tetragonal CaCdGe [#129] by DFT-PBEsol => C33 100.4 GPa, C44 30.96 GPa, Poisson's ratio (Hill) 0.248, polycrystalline longitudinal sound velocity 4.243 km/s, polycrystalline transverse sound velocity 2.456 km/s, elastic-constant Debye temperature TD 285.3 K
Mo7Rh [P4/mmm] by DFT-PBEsol => C33 418.4 GPa, C44 104.4 GPa, Poisson's ratio (Hill) 0.331, polycrystalline longitudinal sound velocity 6.269 km/s, polycrystalline transverse sound velocity 3.149 km/s, elastic-constant Debye temperature TD 424.8 K
LaRh2B2N [I4/mmm] by DFT-PBEsol => C33 348.1 GPa, C44 75.75 GPa, direction-averaged ωp 4.335 eV, Drude plasma frequency for light polarized in the basal plane 4.205 eV, intraband plasma frequency ωp (E ∥ c) 4.585 eV, direction-averaged ρλ 19.71 10⁻¹⁶ Ω m²
hexagonal Na2Ba [#194] by DFT-PBEsol => C33 18.25 GPa, C44 5.72 GPa, Poisson's ratio (Hill) 0.229, polycrystalline longitudinal sound velocity 2.715 km/s, polycrystalline transverse sound velocity 1.609 km/s, elastic-constant Debye temperature TD 150.8 K
YCu3P [I4mm] by DFT (r2SCAN) => C33 159.6 GPa, C44 61.74 GPa, Poisson's ratio (Hill) 0.322, polycrystalline longitudinal sound velocity 5.296 km/s, polycrystalline transverse sound velocity 2.714 km/s, elastic-constant Debye temperature TD 365.4 K
NiRu3Cu8 [P-3m1] by DFT-PBEsol => C33 347.9 GPa, C44 69.08 GPa, Poisson's ratio (Hill) 0.321, polycrystalline longitudinal sound velocity 5.681 km/s, polycrystalline transverse sound velocity 2.915 km/s, elastic-constant Debye temperature TD 426.0 K
BaPtF6 [R-3m] by DFT (LDA) => C33 169.9 GPa, C44 19.80 GPa, Poisson's ratio (Hill) 0.347, polycrystalline longitudinal sound velocity 4.345 km/s, polycrystalline transverse sound velocity 2.102 km/s, elastic-constant Debye temperature TD 296.6 K
tetragonal CaAuRuSi2 [#119] by hybrid DFT (HSE06) => C33 224.6 GPa, C44 81.39 GPa, Poisson's ratio (Hill) 0.243, polycrystalline longitudinal sound velocity 5.610 km/s, polycrystalline transverse sound velocity 3.269 km/s, elastic-constant Debye temperature TD 418.5 K
LaTi2Si2C [P4/mmm] by DFT (r2SCAN) => C33 235.7 GPa, C44 91.81 GPa, Poisson's ratio (Hill) 0.209, polycrystalline longitudinal sound velocity 7.319 km/s, polycrystalline transverse sound velocity 4.438 km/s, elastic-constant Debye temperature TD 568.1 K
tetragonal Mg4AuCu3 [#123] by DFT-PBEsol => C33 85.07 GPa, C44 66.34 GPa, Poisson's ratio (Hill) 0.349, polycrystalline longitudinal sound velocity 4.268 km/s, polycrystalline transverse sound velocity 2.057 km/s, elastic-constant Debye temperature TD 275.4 K
tetragonal YScIn2N4 [#119] by DFT-PBEsol => C33 314.1 GPa, C44 116.6 GPa, Poisson's ratio (Hill) 0.262, polycrystalline longitudinal sound velocity 6.779 km/s, polycrystalline transverse sound velocity 3.849 km/s, elastic-constant Debye temperature TD 545.5 K
Ba2CdWO6 [I4/m] by DFT (r2SCAN) => C33 214.9 GPa, C44 32.67 GPa, Poisson's ratio (Hill) 0.345, polycrystalline longitudinal sound velocity 5.082 km/s, polycrystalline transverse sound velocity 2.470 km/s, elastic-constant Debye temperature TD 337.3 K
rhombohedral Sr4N2HBr [#166] by optB88-vdW => C33 71.32 GPa, C44 27.09 GPa, Poisson's ratio (Hill) 0.225, polycrystalline longitudinal sound velocity 4.495 km/s, polycrystalline transverse sound velocity 2.679 km/s, elastic-constant Debye temperature TD 313.4 K
Al4InP4Sb [I-4] by HISS => C33 127.3 GPa, C44 60.94 GPa, maximum zone-centre vibrational frequency of the computational cell 443.6 cm-1, mixing enthalpy with respect to I-4 In5P4Sb and I-4 Al5P4Sb 3.673 meV atom⁻¹, Poisson's ratio (Hill) 0.262, Vickers hardness (empirical model) 7.129 GPa
tetragonal CsK2AsO4 [#121] by DFT (LDA) => C33 47.10 GPa, C44 8.79 GPa, Poisson's ratio (Hill) 0.382, polycrystalline longitudinal sound velocity 3.855 km/s, polycrystalline transverse sound velocity 1.685 km/s, elastic-constant Debye temperature TD 213.1 K
trigonal GeSn10C [#156] by DFT-PBEsol => C33 91.97 GPa, C44 19.69 GPa, Poisson's ratio (Hill) 0.312, Vickers hardness (empirical model) 3.007 GPa, polycrystalline longitudinal sound velocity 3.562 km/s, polycrystalline transverse sound velocity 1.862 km/s